DFT results

An O atom (of a hydroxyl; neighbours Ga at 1.89 Å (which has 5 O), In at 2.09 Å (5 O); H at 1.013 Å; 1.01 Å from the defect) at an O vacancy holding two H (charge +2; as one H on metal and a hydroxyl; the missing O was bonded to 2 In and 1 Zn; nearest metals In at 2.0 Å, In at 2.3 Å, Zn at 2.7 Å, Ga at 3.4 Å and Ga at 3.6 Å) in amorphous-phase InGaZnO<sub>4</sub> was studied in HSE06 ΔSCF on r2SCAN geometries (remark: a learned potential made the glass; the structure isn't a minimum in HSE06; without the cell's charged background, about 0.2 eV higher per unit of positive charge), where its core-level O 1s binding-energy shift (relative to its element's mean in the defect-free film) equals 1.10 eV.